Computed values

compound	space group	system	method	remark	result
BaNi3Ge2	No. 194	neutral germanium antisite on the nickel site (GeNi) (12-fold site), simulation box of 36 atoms	HSE	-	density of states within about 0.4 eV of the Fermi level 0.454 states/eV per atom
ordered Hg0.5Zn0.5Te	No. 31	(1 0 0) facet, d_slab = 8.9 Å	r2SCAN+rVV10	-	calculated smallest direct gap 1.440 eV
Pd4CuSn	No. 12	(0 1 0) facet, d_slab = 8.6 Å	AM05	doubtful: it includes the strain energy of another functional's geometry	surface energy 1.71 J/m²
MoRuGe	P-6m2	(11-20) surface, 4.2 Å film	rev-vdW-DF2	-	density of states within about 0.2 eV of the Fermi level 0.876 states/eV per atom
ScCo2	No. 194	(10-10) facet, d_slab = 12.4 Å	HSE	-	density of states within about 0.2 eV of the Fermi level 0.302 states/eV per atom; spin polarisation near the Fermi level 31.96 %; largest spin moment on one atom 2.118 μB
ordered AlP0.5As0.5	No. 21	germanium incorporated on the arsenic sublattice (GeAs) (site 1 of 2), 1-in-12 replacement	GAM	doubtful: it includes the strain energy of another functional's geometry	substitution energy 2.05 eV
La2Pt3NiIn2	No. 156	(11-20) facet, d_slab = 11.4 Å	optB88-vdW	-	density of states within about 0.2 eV of the Fermi level 0.502 states/eV per atom
Hf6PtTe2	No. 189	-	GGA-PBEsol	-	calculated band gap 0.00 eV
BaLa2O4	No. 63	neutral lanthanum antisite on the barium site (LaBa), simulation box of 28 atoms	r²SCAN	-	mean outward shift of the defect site's first shell of neighbours -0.235 Å; largest shift of a host atom 0.256 Å
InGa7	I4/mmm	-	r2SCAN-L	-	density of states within about 0.4 eV of the Fermi level 0.405 states/eV per atom
MgPd4As2	No. 1	neutral arsenic antisite on the magnesium site (AsMg) (12-fold site), 28-atom simulation cell, with respect to the elemental phases	HSE	doubtful: it includes the strain energy of another functional's geometry	formation energy 1.42 eV
CoPt3	No. 139	iridium incorporated on the cobalt sublattice (IrCo), 1-in-8 replacement	r²SCAN	-	substitution energy 0.52 eV
HfAu5	No. 12	(1 0 0) facet, d_slab = 13.2 Å	HSE	-	work function 4.94 eV
ordered Cd0.25Zn0.75O	No. 121	(1 0 0) facet, d_slab = 4.7 Å	SevenNet-l3i5 (machine-learned potential)	-	surface energy 1.62 J/m²
ordered W0.5Mo0.5S0.5Se1.5	No. 25	chlorine incorporated on the sulfur sublattice (ClS), 1-in-8 replacement	r²SCAN	doubtful: it includes the strain energy of another functional's geometry	substitution energy 1.16 eV
Hf2MnIr	No. 123	(1 1 0) facet, d_slab = 6.7 Å	HSE	-	calculated band gap 0.00 eV
ScAgGa	No. 71	(1 0 0) facet, d_slab = 4.5 Å	HISS	-	density of states within about 0.2 eV of the Fermi level 0.548 states/eV per atom
Ti5Nb2	No. 15	(0 0 1) facet, d_slab = 13.4 Å	r²SCAN	-	work function 3.46 eV
ordered Sn0.5Ge0.5SeTe	No. 1	-	evGW0@PBEsol	-	median energy of the optical transitions 4.035 eV
BaMgAg	No. 62	-	MACE-MPA-0 (machine-learned potential)	-	bulk modulus 19 GPa
TaTi7Si7Ge	Pm	neutral Si vacancy (site 1 of 7), 32-atom cell	r²SCAN	-	density of states within about 0.4 eV of the Fermi level 0.595 states/eV per atom
Ni3Si4	No. 166	(11-20) facet, d_slab = 9.0 Å	r²SCAN	-	density of states within about 0.2 eV of the Fermi level 0.334 states/eV per atom
ordered GaP0.2Sb0.8	No. 44	-	GGA-PBEsol	-	shear modulus (Hill average) 33.83 GPa; Young's modulus (Hill average) 84.47 GPa; Poisson's ratio (Hill average) 0.248; Vickers hardness (empirical estimate) 5.108 GPa; longitudinal speed of sound in a polycrystal 4.326 km/s; transverse speed of sound in a polycrystal 2.502 km/s
TaIr2Cu	No. 123	neutral tantalum antisite on the copper site (TaCu), 32-atom simulation cell, with respect to the elemental phases	GGA-PBEsol	-	formation energy 0.00 eV
La3Si2N3O4	No. 119	neutral lanthanum vacancy (VLa) (12-fold site), simulation box of 60 atoms	HSE	-	calculated widest gap near the Fermi level 1.364 eV; calculated gap between filled and empty levels 0.000 eV; largest spin moment on one atom 0.354 μB
Ti3InS6	No. 148	(11-20) facet, d_slab = 8.7 Å	HSE	-	calculated band gap 0.00 eV
BaAu6Ge	No. 166	(11-20) facet, d_slab = 10.2 Å	GGA-PBEsol	-	surface energy 0.88 J/m²
Ca2Ir4ZnP3	P-4m2	-	r²SCAN	-	lattice constant a 4.069 Å; lattice constant c 9.818 Å
Ti5Ga2Sn	No. 69	-	r²SCAN	-	lattice constant a 9.710 Å; lattice constant b 9.741 Å; lattice constant c 11.62 Å
TiAuCuIn	No. 216	(1 1 0) facet, d_slab = 9.0 Å	vdW-DF2	doubtful: it includes the strain energy of another functional's geometry	surface energy 0.73 J/m²
Ta8V	I4/mmm	-	PET-OMat-S (machine-learned potential)	-	bulk modulus 186 GPa
HfSe4	No. 124	-	PET-OMAD-S (machine-learned potential)	-	bulk modulus 42 GPa